Simulation summary

optB88-vdW//r2SCAN+rVV10 gives the reaction [C2H5O]* + MoCl5 → Cl* + [C2H5O]MoCl4 at a full inhibitor layer of ethanol (bound by EtOH + OH* → C2H5O* + H2O; 3.4 per nm²) on amorphous WO3 with 4.1 OH per nm² (a model of tungsten's native oxide) (1.46 nm² cell) (remark: not checked against measurements; one patch of a glass that a learned potential made) an overall energy change of reaction from isolated reactants to isolated products of 0.14 eV.

optB88-vdW//r2SCAN+rVV10 predicts that bis(ethylcyclopentadienyl)ruthenium adsorbed on a full inhibitor layer of aniline (bound by aniline → C6H6N* + ½ H2; 4.0 per nm²), less one molecule per cell, on Ru(0001)-(2×2)-O (0.25 ML, hcp sites) (1.76 nm² surface unit cell) (remark: not checked against measurements) has an energy of molecular adsorption, with negative values meaning bound of -1.08 eV.

transition-state theory on r2SCAN+rVV10 predicts that HfCl4 adsorbed on a full inhibitor layer of (dimethylamino)trimethylsilane (bound by SiMe3(NMe2) → SiC5H14N* + ½ H2; 1.9 per nm²) on bare iridium(111) (1.59 nm² surface unit cell) (remark: not checked against measurements; the inhibitors move aside, over an unknown barrier; with estimated vibrations) has a log10 of the pre-exponential factor for molecular desorption in s⁻¹ at 250 °C of 17.3.

transition-state theory on ωB97M-V//r2SCAN+rVV10 predicts that the reaction O-H* + Hf(MeCp)2Me(OMe) → O-Hf(MeCp)2Me* + MeOH (Hf(MeCp)2Me(OMe) = methoxo(methyl)bis(methylcyclopentadienyl)hafnium) on α-cristobalite SiO2(101) with 4.9 single silanols per nm² (1.63 nm² cell, gas at 10 Pa) (remark: not checked against measurements) has an EA (Arrhenius) for volatile product desorption at 250 °C of 0.61 eV and a log10(k_des/s⁻¹) of the gaseous product at 250 °C of 10.3.